Simulation summary

cubic MgSe$_{8}$Zn$_{7}$ (space group F$\bar{4}$3m, No. 216), oxygen substitutional on selenium (OSe), an ordered alloy, on the 16e site with 3 Zn + 1 Mg neighbours at a mean 2.47 Å, with the pure elements as reservoirs / hybrid DFT (HSE06) (remark: not checked against measurements) / E$_{form}$ (E$_{F}$ at midgap) -0.88 eV / stable charge state q at midgap E$_{F}$ 0.00 e / defect formation energy at the valence band maximum (q = 0) -0.88 eV
trigonal LN, silver substitutional on niobium (AgNb), with the pure elements as reservoirs / rev-vdW-DF2 with HSE06 band edges (remark: not checked against measurements) / E$_{form}$ (E$_{F}$ at midgap) 11.23 eV / stable charge state q at midgap E$_{F}$ -2 e
InAlP2 (space group P-4m2), S on P's site, with the pure elements as reservoirs / r²SCAN with HSE06 band edges (remark: not checked against measurements) / E$_{form}$ (E$_{F}$ at midgap) -0.48 eV / stable charge state q at midgap E$_{F}$ 1 e
orthorhombic MgO$_{2}$Zn (space group Pmc2$_{1}$, No. 26), copper substitutional on magnesium (CuMg), an ordered alloy, with the pure elements as reservoirs / r²SCAN with HSE06 band edges (remark: not checked against measurements) / E$_{form}$ (E$_{F}$ at midgap) 5.02 eV / stable charge state q at midgap E$_{F}$ 0.00 e